Computed values

At the r2SCAN level, a pair made of Be substituting for Ga and Sc substituting for Ga in GaN (charge 0, Cs symmetry, local vibrational mode: the 3rd highest of 5, in a phonon gap) shows a normalized kinetic energy distribution (KED) weight in the mode for a neighboring N atom 1.71 Å away from the defect's Be of 0.29, a proportion of the vibrational mode's kinetic energy localised on the beryllium of the defect of 0.23, a normalized kinetic energy distribution (KED) weight in the mode for a neighboring N atom 1.70 Å away from the defect's Be of 0.22, a normalized kinetic energy distribution (KED) weight in the mode for a neighboring N atom 1.67 Å away from the defect's Be of 0.03 and an angle between the c axis and the displacement of the defect Be atom of 90 deg.